Computed values

r2SCAN+rVV10 predicts that orthorhombic Ba2OS [Pmn2_1] has an electron effective mass m_e* along the a direction of 0.33 m_e, a b-axis electron effective mass of 0.44 m_e and an electron m* (∥ c) of 1.3 m_e. DFT (r2SCAN) predicts that hexagonal BaCuZn [P-6m2] has a lightness (L*) of 84, a CIELAB a* of -1, a yellowness (b*) of 9 and a chroma C* of 9. DFT (r2SCAN) predicts that orthorhombic K3Cu2O4 [Cmcm] has an elastic stiffness constant C44 of 5.3 GPa, an elastic stiffness constant C55 of 27.3 GPa and an elastic stiffness constant C66 of 12.1 GPa. DFT (r2SCAN) gives fcc La [Fm-3m] an intensity reflection coefficient at 450 nm of 73 %, an intensity reflection coefficient at 550 nm of 73 %, an intensity reflection coefficient at 633 nm of 68 % and an intensity reflection coefficient at 650 nm of 67 %. DFT (r2SCAN) gives Hf3TiN [C2/m] a Hf 5d orbital occupancy per atom of 2.9, a hafnium 5d band centre (filled states only, Fermi level at zero) of -1.60 eV, a Ti 3d orbital occupancy per atom of 2.7, a titanium 3d band centre (filled states only, Fermi level at zero) of -1.52 eV, a N 2p orbital occupancy per atom of 4.1 and a nitrogen 2p band centre (filled states only, Fermi level at zero) of -5.28 eV. DFT (r2SCAN) predicts that orthorhombic ordered Ta0.25Nb0.75W [Pmmm] has a DOS at the Fermi level (SOC included) of 0.68 per eV per atom and an atomisation energy per atom including spin-orbit effects of 7.16 eV/atom. DFT (r2SCAN) gives tetragonal Ta4NiAl [P4/mcc] a shear modulus μ of 117 GPa, an elastic modulus of 296 GPa, a lateral contraction ratio ν of 0.26, a D_calc of 13.7 g cm⁻³, a bulk modulus B of 204 GPa and an A^U of 0.10. DFT (r2SCAN) gives the 119Sn Mössbauer parameters of hexagonal Mg4Ir2InSn [P-6m2] a Sn isomer shift relative to CaSnO3 or SnO2 of 1.66 mm/s, an electric quadrupole splitting at the tin nucleus of -2.60 mm/s, an electric field gradient V_zz at Sn of 31.4 ×10²¹ V/m² and a quadrupole asymmetry parameter for tin of 0.00. r2SCAN+rVV10 predicts that monoclinic C16H6F4N4 [P2_1/c] has a mean C Bader volume of 10.2 Å3, a mean H Bader volume of 4.7 Å3, a mean N Bader volume of 13.8 Å3 and a mean F Bader volume of 14.6 Å3. DFT (r2SCAN) gives TaRu3 [I4/mmm] an avg. Bader charge (Ta) of 1.41 e and an avg. Bader charge (Ru) of -0.47 e. DFT (r2SCAN) predicts that rhombohedral Sr6YGa(BO3)6 [R-3] has a hydrostatic pressure coefficient of the energy gap of 82.2 meV/GPa, a theoretical band-gap deformation potential dE_g/d ln V of -7.35 eV, a theoretical volume deformation potential of the minimum direct band gap of -7.63 eV and a bulk modulus B of 89.3 GPa. DFT (r2SCAN) predicts that CuCoTe4 [C2/m] has a shortest Co–Te distance of 2.53 Å and a shortest Cu–Te distance of 2.56 Å. r2SCAN + spin-orbit coupling predicts that cubic CaFeAl3 [Pm-3m] has an orbital magnetic moment of iron with spins along the a axis of 0.011 μB. r2SCAN+rVV10 gives BaLaPt2Sb2 [P-3m1] a formation energy per atom of -1.22 eV/atom. DFT (r2SCAN) predicts that orthorhombic Ti4Rh3Pd [Pmma] has a density of states at the Fermi energy of 0.81 per eV per atom. DFT (r2SCAN) gives SrRh2Zn [R-3m] an electric field gradient V_zz at Sr of -9.86 ×10²¹ V/m², a quadrupole asymmetry parameter for strontium of 0.00, an absolute value of the nuclear quadrupole coupling constant of strontium of 72.7 MHz, a frequency of the uppermost Sr NQR line of 12.1 MHz, an electric field gradient V_zz at Rh of -1.22 ×10²¹ V/m² and a quadrupole asymmetry parameter for rhodium of 0.00. r2SCAN+rVV10 gives triclinic MgSb2H4F16 [P-1] an electric field gradient V_zz at Mg of -0.78 ×10²¹ V/m², a quadrupole asymmetry parameter for magnesium of 0.21, an absolute value of the nuclear quadrupole coupling constant of magnesium of 3.76 MHz, a frequency of the uppermost Mg NQR line of 1.12 MHz, an electric field gradient V_zz at Sb of -10.8 ×10²¹ V/m² and a quadrupole asymmetry parameter for antimony of 0.59. r2SCAN+rVV10 predicts that Ba3Br5Cl [C2/c] has a mean Ba Bader volume of 27.5 Å3, a mean Br Bader volume of 39.6 Å3 and a mean Cl Bader volume of 35.0 Å3. DFT (r2SCAN) predicts that hexagonal LuNiPb [P-62m] has a Fermi-level DOS projected onto Lu 5d orbitals (per eV per Lu atom) of 0.34, a Fermi-level DOS projected onto Lu 4f orbitals (per eV per Lu atom) of 0.001, a Fermi-level DOS projected onto Ni 3d orbitals (per eV per Ni atom) of 0.30, a Fermi-level DOS projected onto Pb 6s orbitals (per eV per Pb atom) of 0.025 and a Fermi-level DOS projected onto Pb 6p orbitals (per eV per Pb atom) of 0.22. DFT (r2SCAN) predicts that AgCd3Zr3F20 [P63/m] has a magnetic moment of 0.00 μB/atom. r2SCAN + spin-orbit coupling gives monoclinic Rb2TlAcF8 [P2/m] a spin-orbit-induced spin splitting in the valence band of 0.00 meV, a valence-band linear Rashba/Dresselhaus spin-splitting coefficient of 0.00 eV Å, a conduction-band spin splitting Δ_c of 0.00 meV and a linear spin-splitting coefficient of the conduction band of 0.00 eV Å. r2SCAN+rVV10 predicts that tetragonal La2YCoBi [P4/mmm] has a wavelength at the reflectance minimum of 490 nm and a reflectance at the local minimum of the reflection spectrum of 42 %. hybrid DFT (HSE06) gives orthorhombic Mg3Cr2O8 [C222_1] a theoretical direct band gap of 2.13 eV. r2SCAN+rVV10 gives triclinic C20H36N4O4P2S4 [P-1] a shortest C–S distance of 1.68 Å and a shortest P–S distance of 1.92 Å.